DFT results

WIr3Ni4 [I4/mmm], on the lattice of WCo3Ni4 by GGA-PBEsol → theoretical E_gap 0.00 eV